Computed values

amorphous 1:3:6 indium-gallium-zinc oxide, O atom (bonded to 2 Ga and 2 Zn at 1.86 to 2.16 Å), defect-free, quenched sample 5 by LAK on r2SCAN geometries (remark: such values missed their lab check; a learned potential made the glass) → ¹⁷O quadrupole coupling constant (C_Q) 4.13 MHz
wurtzite GaN, Ca replacing Ga neighboring a Be interstitial defect (Ca_{Ga}–Be_{i}), in its lowest form at each charge by DD-r2SCAN (remark: not checked against measurements) → lowest principal elastic dipole moment at charge +1 and E_F = E_v (positive sign: defect expands the lattice) 19.5 eV, median eigenvalue of P_ij for q = +1 and E_F = E_v (positive = lattice expansion) 19.7 eV, largest eigenvalue of the defect force-dipole tensor at charge +1, with the Fermi level at the valence band edge (positive when the defect expands the lattice) 25.8 eV
AlAs (F-43m) with Sn on 3.12% of the Al sites (6.8×10²⁰ cm⁻³), periodic array of neutral dopants, at the undoped r2SCAN lattice, no spin-orbit coupling by TASK on r2SCAN geometries (remark: not checked against measurements; dopant states pin the Fermi level, so the carrier count is an estimate) → doping-induced valence band edge shift (aligned at the host cores) -0.017 eV, fraction of spectral weight preserved at the valence band edge 99 %, proportion of the VBM wavefunction residing on Sn 1.2 %, VB edge exchange splitting (minority spin minus majority spin) 0.014 eV, E_C(doped) − E_C(undoped) with the host cores aligned -0.046 eV, spectral weight retained by the conduction band edge 99 %
corundum (Al2O3), Ca replacing Al neighboring Si replacing Al (Ca_{Al}–Si_{Al}), charge +1, spin 1/2, about C1 symmetry, nucleus: Al with 6 O at 1.80 to 2.01 Å, 2.0 Å from the atom with the most spin by r2SCAN on HSE06 geometries → ²⁷Al quadrupolar coupling constant -4.27 MHz, Voronoi atomic spin population ρ -0.006 electrons
initially bare diamond(100), with symmetric dimers (2×1), after adsorbing 19.8 Cl per nm², reaction HCl(g) → Cl(surface) + 1/2 H2(g), 1.01 nm² cell by rev-vdW-DF2//r2SCAN+rVV10 (remark: r2SCAN+rVV10 missed its lab check on metals; a rebuilt layer, which a real surface needn't reach; r2SCAN+rVV10's magnetism here may be an artefact) → mean energy of reaction for building up this coverage from zero 0.19 eV
BAs (F-43m) with C on 6.25% of the B sites (2.3×10²¹ cm⁻³), periodic array of neutral dopants, at the undoped r2SCAN lattice by r2SCAN (remark: not checked against measurements) → mean linear eigenstrain of the cell -0.210 %, relative change in lattice parameter per unit dopant concentration -0.92 Å³, theoretical change in E_g due only to the lattice strain from the dopants -0.007 eV
monoclinic HfO2 (space group No. 14), S replacing O neighboring an O vacancy (S_{O}–V_{O}), on the O site with 3 Hf neighbours at a mean 2.08 Å and the O site with 3 Hf neighbours at a mean 2.08 Å, net spin 1 μB at charge +3 and 0 μB at charge +2, in a metastable form at charge +3 by r2SCAN (remark: it has rearranged away from the named sites; one charge is never the lowest (negative U); the host also self-traps holes; from an extrapolated curve; such barriers missed their lab check, and real ones can be far lower) → Marcus barrier for valence-band hole capture by the +2 charge state 0.18 eV
polar Pca2₁ phase of HfO2 with 6.25 cat.% Tm and compensating vacancies on 1.56% of O sites, stress-free, one quasi-random Hf30Tm2O63 cell, uniform polarization reversal with the polar and spacer layers swapping roles by LDA (remark: not checked against measurements) → energy of the polarization-reversed state with respect to the starting state, for a fixed dopant arrangement 16.4 meV per formula unit, spontaneous polarization P_s (half the switched charge along c) 51.9 μC/cm²
amorphous 4:2:3 indium-gallium-zinc oxide, O atom (bonded to 1 In, 1 Ga and 2 Zn; 3.04 Å from the defect) at an O vacancy with one H 2.8 Å away (charge -1; as H on metal; the missing O was bonded to 3 In; the metals nearest to the vacant site are In at 1.9 Å, In at 2.0 Å, In at 2.5 Å, In at 3.1 Å and In at 3.2 Å) by r2SCAN (remark: not checked against measurements; a learned potential made the glass; metals trap two of the electrons, and in HSE06 such forms are almost never as stable as charge +1; without the cell's charged background, about 0.2 eV higher per unit of positive charge; with the core hole its sign may differ) → initial-state chemical shift of the O 1s binding energy from its mean in the defect-free film -0.02 eV, initial-state O 1s core-level binding energy shift relative to the same atom in the defect-free structure 0.13 eV
NH-terminated TiN(111) (1 ML of NH on the sites of the next N layer), N atom (in C6H18N3Ti; bonded to 2 C and Ti; accepting an H bond from N; one of 2 alike) of the adsorbed product of the step N-Ti(NEtMe)3* + NH3 → N-Ti(NH2)(NEtMe)2* + HNEtMe (earlier: Ti(NEtMe)4 binds at N-H and loses NEtMe as HNEtMe), coverage 1.08 per nm² by r2SCAN on r2SCAN+rVV10 geometries (remark: an idealized termination; the product may have lower forms; the hole is probably overscreened in this small cell) → q_Bader(N) with the core hole (hole charge included) -1.17 e, Bader electron gain ΔN of the adsorbate in response to core ionization (overestimates the transferred charge) 0.54
3C-GaP, Te replacing P neighboring a Ga vacancy (Te_{P}–V_{Ga}), charge -1, spin 1/2, about Cs symmetry, nucleus: Ga with 4 P at 2.35 to 2.38 Å, 2.35 Å from the atom with the most spin by DD-PBE0 on HSE06 geometries → Voronoi atomic spin population ρ 0.007 electrons
ordered Hf0.5Zr0.5O2 (space group No. 7), Al replacing Zr neighboring W replacing Hf (Al_{Zr}–W_{Hf}), polar orthorhombic phase, Hf and Zr in alternate (001) planes, charge -3, spin 1, about C1 symmetry, nucleus: Zr with 7 O at 2.04 to 2.29 Å, 3.44 Å from the atom with the most spin by HSE06 (remark: hardly checked against measurements for such a metal; the isotropic part is numerically unsure by about 3 MHz; the isotropic part lacks core polarization) → a_iso(⁹¹Zr) -7.03 MHz
monoclinic ZrO2, Ga replacing Zr neighboring Sc replacing Zr (Ga_{Zr}–Sc_{Zr}), charge -1, spin 1/2, about C1 symmetry, nucleus: Ga with 6 O at 1.92 to 2.11 Å, part of the defect, 2.11 Å from the atom with the most spin by PBEsol on HSE06 geometries (remark: this charge is never the stable one) → ⁶⁹Ga nuclear quadrupole coupling eQV_zz/h 16.7 MHz, Voronoi atomic spin population ρ -0.007 electrons
hydroxylated α-cristobalite SiO2(101) (single silanols, 4.9 OH/nm²), band of the C-C stretch of CH bonded to two C and Hf (mixed with the bend of CH bonded to two C and Hf; 2 modes per cell) at the reacting site after the step O-H* + HfCp(NMe2)3 → O-Hf(C5H5)(NMe2)2* + HNMe2, 1.6 nm² cell by PBEsol (remark: not checked against measurements; the product may have lower forms; rough, from few k-points) → sum of the two in-plane components of the infrared intensity per cell 1.9 km/mol
AlN (10-10) face with all top aluminum sites singly occupied by NH2 and all top nitrogen sites singly occupied by hydrogen, surface N atom (bonded to H and Al, and to Zr of the adsorbate; accepting an H bond from N, donating an H bond to N; level with the adsorbate-free surface's top heavy atom) beside the adsorbed product of the step N-H* + ZrCp(NMe2)3 → N-Zr(C5H5)(NMe2)2* + HNMe2, coverage 1.08 per nm² by r2SCAN ΔSCF on r2SCAN+rVV10 geometries (remark: its lab check passed, but had no case like this; the product may have lower forms) → N 1s binding energy (referenced to the vacuum level of the adsorbate-free surface, calibrated to one measured line) 399.80 eV, nitrogen 1s core-electron binding energy shift (ΔCEBE) from the same level in the substrate -1.07 eV, N 1s BE shift from the substrate line (initial-state part only) -1.07 eV, final-state component of the N 1s CLS (referenced to the substrate line) 0.00 eV
Si-I, substitutional Sr atom (Sr_{Si}), charge +1, 1 unpaired electron, Sr relaxed off the site, no free-carrier scattering, 1e20 defects/cm³ by r2SCAN + T-matrix and Boltzmann transport (remark: this method missed its lab check on dopants that give free carriers; leaves out scattering by the defect's spin or reorientation; rough, as its spin state depends on the k-points; rough, as an atom is too loosely held to be harmonic) → mean defect-induced phonon scattering rate at 1 THz 4.0 ns⁻¹, mean defect-induced phonon scattering rate at 1.5 THz 18 ns⁻¹, mean defect-induced phonon scattering rate at 2 THz 110 ns⁻¹, mean defect-induced phonon scattering rate at 3 THz 86 ns⁻¹, mean defect-induced phonon scattering rate at 4 THz 200 ns⁻¹, mean defect-induced phonon scattering rate at 6 THz 190 ns⁻¹
glassy Ga2O3, O atom (bonded to 3 Ga; 3.12 Å from the defect) at an O vacancy with one H 2.9 Å away (charge -1; as H on metal; the missing O was bonded to 3 Ga; the metals nearest to the vacant site are Ga at 1.3 Å, Ga at 1.6 Å, Ga at 2.6 Å, Ga at 3.5 Å and Ga at 3.5 Å) by r2SCAN (remark: not checked against measurements; a learned potential made the glass; metals trap two of the electrons; without the cell's charged background, about 0.2 eV higher per unit of positive charge; with the core hole its sign may differ) → initial-state chemical shift of the O 1s binding energy from its mean in the defect-free film 0.09 eV, initial-state O 1s core-level binding energy shift relative to the same atom in the defect-free structure -0.25 eV
a-In-Ga-O (cation ratio In:Ga = 1:5), Ga atom (bonded to 4 O; 3.90 Å from the defect) at interstitial H (charge -1; as a hydroxyl; nearest metals Ga at 2.4 Å, In at 2.6 Å, Ga at 2.6 Å, Ga at 2.9 Å and In at 3.2 Å) by HSE06 on r2SCAN geometries (remark: such values missed their lab check; a learned potential made the glass; metals trap two of the electrons, and in HSE06 such forms are almost never as stable as charge +1; includes a lasting rearrangement of the glass) → nuclear quadrupole coupling constant C_Q of ⁷¹Ga -15.8 MHz
fluorinated wurtzite ZnO(10-10), with 11.9 F per nm², O atom (in C5HF6O2; bonded to C, and to 2 Zn of the surface) of reacted hexafluoroacetylacetone (enol) (split into C5HF6O2 (on Zn) and H (on O)), coverage 0.75 per nm² by r2SCAN ΔSCF on r2SCAN+rVV10 geometries (remark: not checked against measurements; the surface is metastable, as it has a lower form; other products may be lower) → core-level O 1s binding-energy shift relative to O bonded to C in gaseous Hhfac -0.28 eV, initial-state part of the O 1s shift (relative to O bonded to C in gaseous Hhfac) 1.10 eV, O 1s CLS, final-state (screening) term, relative to O bonded to C in gaseous Hhfac -1.38 eV
fluorinated anatase TiO2(101), with 5.2 terminal F and 5.2 bridging F per nm², after adsorbing 5.2 HF per nm², removal of one surface atom as H2O(g), 1.16 nm² cell by HSE06//r2SCAN+rVV10 (remark: not checked against measurements; a rebuilt layer, which a real surface needn't reach; an upper bound) → removal energy at the easiest site found, with any ligands taken from the surface 2.26 eV
CH3CH2SH on clean Re(0001), coverage 0.95 per nm², intact by r2SCAN+rVV10 (remark: at best metastable, as a reacted form is lower in r2SCAN+rVV10) → closest bonding distance of adsorbate S to surface Re 2.37 Å, largest change in S-H bond length on adsorption 0.023 Å, largest change in S-C bond length on adsorption 0.016 Å
zinc-blende GaAs, B replacing Ga neighboring a Ga vacancy (B_{Ga}–V_{Ga}), charge 0, spin 3/2, about Cs symmetry, nucleus: As with 3 Ga at 2.45 to 2.46 Å, 4.33 Å from the atom with the most spin by PBEsol on HSE06 geometries (remark: the ground state is unsure; not a gapped ground state in this method; rough, as it's sensitive to the k-mesh) → quadrupole coupling constant e²qQ/h of ⁷⁵As 81.9 MHz
Cu2O(111) (clean surface), surface Cu atom (bonded to 2 H and O, and to Si of the adsorbate; 0.3 Å below the adsorbate-free surface's top heavy atom) beside reacted SiH2(NEt2)2 (split into C8H21N2Si (on Cu and O) and H (on Cu)), coverage 0.81 per nm² by PBEsol ΔSCF on r2SCAN+rVV10 geometries (remark: its lab check passed, but had no case like this; another termination may be more stable; the surface is metastable, as it has a lower form; includes a rearrangement of the slab; its calibration, in a metal, may not carry over; other products may be lower; less sure for a transition metal in a compound) → Cu 2p3/2 binding energy (referenced to the vacuum level of the adsorbate-free surface, calibrated to one measured line) 938.12 eV
amorphous InGaZnO4 with 6.9 OH groups/nm², C atom (in a molecule with no bond to the surface; bonded to H, N and 2 C; one of 2 alike) of intact adsorbed SiH3(NiPr2), coverage 0.86 per nm² by PBEsol ΔSCF on r2SCAN+rVV10 geometries (remark: its lab check passed, but had no case like this; one small patch, and a learned potential made the glass; the surface is metastable, as it has a lower form) → C 1s binding energy (referenced to the vacuum level of the adsorbate-free surface, calibrated to one measured line) 290.61 eV
a-In-Zn-O (cation ratio In:Zn = 1:2), O atom (neighbours Zn at 1.94 Å (which has 4 O), Zn at 2.03 Å (3 O), In at 2.11 Å (5 O), Zn at 2.22 Å (5 O); 3.25 Å from the defect) at an O vacancy (charge 0; the missing O was bonded to 3 In and 2 Zn; nearest metals Zn at 1.6 Å, In at 1.9 Å, In at 2.4 Å, Zn at 2.4 Å and In at 2.7 Å), 1 eV broadening, energy scale calibrated to ZnO's measured peak by LAK with a full core hole on r2SCAN geometries (remark: such values missed their lab check; a learned potential made the glass; includes a lasting rearrangement of the glass) → X-ray absorption onset E_onset at the O K edge (0.25 Mb criterion) 531.27 eV, normalized first moment of the O K-edge XAS spectrum over 528–548 eV 538.52 eV, oxygen K-edge absorption peak energy (1st of 2 peaks) 534.5 eV, position of the 2nd of 2 oxygen K-edge absorption peaks 539.0 eV
excess Ir atom in non-crystalline Si2N2O, charge -1, Fermi level at mid-gap, mean over cells' lowest sites by r2SCAN (remark: not checked against measurements; a learned potential made the glass; the guest binds to a flaw of the glass in some cells) → formation energy in the Ir-rich limit (bulk Ir reference) 2.03 eV, solution energy referenced to the isolated Ir atom -5.08 eV
surface reaction SiF3N(CH3)2* → N(CH3)2* + SiF3* on the Si termination of HfSi(210) indexed with b < c < a by optB88-vdW//rev-vdW-DF2 (remark: the same calculation in rev-vdW-DF2 missed its lab check; DFT didn't follow the whole path) → activation barrier relative to the adsorbed reactant 0.45 eV, energy of the activated complex relative to the reactant in the gas phase -0.56 eV
β-Si3N4(0001) with NH2 at 6.0 × 10¹⁴ cm⁻² and NH at 6.0 × 10¹⁴ cm⁻², reaction N-Zr(NEtMe)3* + N2H4 → N-Zr(NEtMe)2(NHNH2)* + HNEtMe (co-reactant's ligand exchange; following N-H* + Zr(NEtMe)4 → N-Zr(NEtMe)3* + HNEtMe; the grafted Zr is bonded to one NH and one NH2 of the surface), 1.50 nm² cell by transition-state theory on r2SCAN+rVV10 (remark: this method missed its lab check on barriers) → log10 of the first-order rate constant in s⁻¹ for barrier crossing from the adsorbed state at 100 °C -1.6, log10 of the first-order rate constant in s⁻¹ for barrier crossing from the adsorbed state at 200 °C 1.5, log10 of the first-order rate constant in s⁻¹ for barrier crossing from the adsorbed state at 300 °C 3.5, log10 of the first-order rate constant in s⁻¹ for barrier crossing from the adsorbed state at 400 °C 4.9
amorphous In-Zn oxide (In:Zn = 1:5), H atom (neighbours Zn at 1.71 Å (which has 3 O), Zn at 1.73 Å (3 O), Zn at 2.23 Å (3 O); nearest O at 2.60 and 2.81 Å) at an O vacancy holding one H (charge +1; as H on metal; the missing O was bonded to 4 Zn; nearest metals Zn at 1.9 Å, Zn at 2.0 Å, Zn at 2.1 Å, Zn at 2.1 Å and Zn at 3.5 Å) by HSE06 on r2SCAN geometries (remark: such values missed their lab check, which had only other elements; a learned potential made the glass) → C_Q (e²qQ/h) of ²H 0.049 MHz, electric field gradient asymmetry parameter 0.48
the product complex of the gas-phase silylation RhCl3 + SiHCl3 → Rh(SiCl3)Cl2 + HCl, singlet by ωB97X-D3(BJ) → r(H–Cl) for the bond made in the reaction 1.30 Å, Mayer bond order of the H–Cl bond formed in the reaction 0.90
interstitial H near the interface of SiO2 on relaxed Si0.5Ge0.5(001), 0.3 Å into the Si0.5Ge0.5 from interface 1, bonded to 2 Si at charge +1, bonded to 1 Si at charge -1 by HSE06 (remark: one site in one model) → M_tot (spin) for charge state +1 0.00 μ_B, d(H–Si), shortest bond of the H atom, q = +1 1.611 Å, q_IAO(H), charge state +1 -0.19 e
(111)B-oriented InAs with a clean 2×2 surface, reaction SiH4(g) → SiH3* + H* (dissociative adsorption) at two atoms of one trimer (bare As and bare As), 1.92 nm² cell by rev-vdW-DF2//r2SCAN+rVV10 (remark: r2SCAN+rVV10 missed its lab check on barriers) → activation barrier relative to the adsorbed state 1.86 eV, transition state energy with respect to the isolated reactants 1.60 eV, ΔE‡_overall, largest rise from any state to a subsequent one 1.86 eV